Task: estimate the PBEsol result for tetragonal LaVO4 (I41/amd) (+2% uniaxial strain along [100]) (remark: doubtful).
Answer: directionally averaged hole effective mass (harmonic mean) 1.481 mₑ

Task: estimate the r2SCAN+D3(BJ) result for C2H6S2 (P212121) (+1.5% shear strain between [100] and [010]).
Answer: directionally averaged hole effective mass (harmonic mean) 3.663 mₑ, strain energy 0.126 meV/atom and τ_shear 0.084 GPa

Q: What does PBEsol give for In₂O₅SeSr₃ (P4/mmm, tetragonal) (remark: doubtful)?
A: The directionally averaged hole effective mass (harmonic mean) is 1.093 mₑ.

Q: What does PBEsol give for F₈InLi₂Ni (Cmmm, orthorhombic) (at 3 GPa) (remark: doubtful)?
A: The directionally averaged hole effective mass (harmonic mean) is 4.593 mₑ.